Simulation summary

Formula & System & Functional & Remark & Result \\
\hline
isolated slab with 8 metal-atom layers built from bulk ferroelectric Pca21 Hf$_{0.5}$Zr$_{0.5}$O$_{2}$ in the (101) orientation & polar axis c, Hf and Zr in alternate planes, with 3 NH3 taken up on each face per 37 Å² cell & r²SCAN+rVV10 & not checked against measurements; includes the effect of the field from its faces' net charge; the bare film is only metastable; it may have no barrier to the lower form; only metastable & [E(slab + n NH$_{3}$) − E(bare slab) − n E(NH$_{3}$)]/n -1.190 eV \\
isolated slab with 8 metal-atom layers built from bulk ferroelectric Pca21 ZrO$_{2}$ in the (011) orientation & polar axis c, 1×2 cell, with 1 × (O²⁻ added on the positive face and O²⁻ taken off on the negative face) per 76 Å² cell & one-shot HSE06 on r²SCAN+rVV10 orbitals and geometries & not checked against measurements; the bare film is only metastable & reaction energy per pair of charges placed on the surfaces, relative to the clean slab (negative if favourable) -1.010 eV; ΔIP vs. bare film (bulk VBM reference, mean of both surfaces) 0.20 eV \\